formula & symmetry & method & result \\
\hline
BiNbO4 & C2/c & r2SCAN & elastic constant (C44) 54.0 GPa; elastic constant (C55) 44.5 GPa; elastic constant (C66) 45.8 GPa; elastic constant (C15) 26.2 GPa; elastic constant (C25) 12.5 GPa; elastic constant (C35) -19.2 GPa \\
Zr2SnSb3 & P-4m2 & r2SCAN & elastic constant (C11) 151 GPa; elastic constant (C12) 77.5 GPa; elastic constant (C13) 44.4 GPa; elastic constant (C33) 187 GPa; elastic constant (C44) 25.2 GPa; elastic constant (C66) 88.4 GPa \\
ordered Cd0.75Zn0.25O & Cmmm & r2SCAN & elastic constant (C44) 59.1 GPa; elastic constant (C55) 36.4 GPa; elastic constant (C66) 60.6 GPa \\
Ba2MgCu3Sb4 & P-4m2 & r²SCAN+rVV10 & elastic constant (C11) 98.8 GPa; elastic constant (C12) 49.8 GPa; elastic constant (C13) 38.5 GPa; elastic constant (C33) 96.0 GPa; elastic constant (C44) 44.1 GPa; elastic constant (C66) 31.5 GPa \\
Sr4Se3S & P2/c & r²SCAN+rVV10 & elastic constant (C46) 11.9 GPa \\
CaNi4GeP2 & P4/mmm & r2SCAN & elastic constant (C11) 246 GPa; elastic constant (C12) 74.9 GPa; elastic constant (C13) 97.5 GPa; elastic constant (C33) 219 GPa; elastic constant (C44) 79.3 GPa; elastic constant (C66) 25.1 GPa \\
Mg2NiCu3 & R-3m & r2SCAN & elastic constant (C11) 189 GPa; elastic constant (C12) 77.2 GPa; elastic constant (C13) 71.0 GPa; elastic constant (C33) 194 GPa; elastic constant (C44) 46.8 GPa; elastic constant (C14) 10.1 GPa \\
ScMn5Ga7 & Imm2 & r2SCAN & elastic constant (C11) 130 GPa; elastic constant (C12) 36.1 GPa; elastic constant (C13) 37.3 GPa; elastic constant (C22) 139 GPa; elastic constant (C23) 56.0 GPa; elastic constant (C33) 192 GPa \\
La6Ru2RhAu & R3 & r2SCAN & elastic constant (C15) 3.1 GPa \\
CaAgSi & Imm2 & r2SCAN & elastic constant (C11) 153 GPa; elastic constant (C12) 30.2 GPa; elastic constant (C13) 43.8 GPa; elastic constant (C22) 107 GPa; elastic constant (C23) 41.6 GPa; elastic constant (C33) 137 GPa \\
TiPt5Ga & P4/mmm & r2SCAN & elastic constant (C11) 335 GPa; elastic constant (C12) 176 GPa; elastic constant (C13) 164 GPa; elastic constant (C33) 285 GPa; elastic constant (C44) 109 GPa; elastic constant (C66) 134 GPa \\
ordered Sr0.5Ca0.5Ga2 & Imm2 & r2SCAN & elastic constant (C44) 40.6 GPa; elastic constant (C55) 49.1 GPa; elastic constant (C66) 39.9 GPa \\
Mg2NiTa2O8 & C2/c & r²SCAN+U & elastic constant (C11) 249 GPa; elastic constant (C12) 110 GPa; elastic constant (C13) 103 GPa; elastic constant (C22) 269 GPa; elastic constant (C23) 114 GPa; elastic constant (C33) 295 GPa \\
Ti4Ru3Rh & Pmmm & r2SCAN & elastic constant (C44) 142 GPa; elastic constant (C55) 88.4 GPa; elastic constant (C66) 87.2 GPa \\
YScZr2P4 & P2/m & r2SCAN & elastic constant (C44) 97.2 GPa; elastic constant (C55) 97.1 GPa; elastic constant (C66) 77.4 GPa; elastic constant (C15) -30.0 GPa; elastic constant (C25) 30.2 GPa; elastic constant (C35) 0.2 GPa \\
Ca2Pd6Si3 & P-62m & r2SCAN & elastic constant (C11) 161 GPa; elastic constant (C12) 84.6 GPa; elastic constant (C13) 92.9 GPa; elastic constant (C33) 169 GPa; elastic constant (C44) 48.8 GPa \\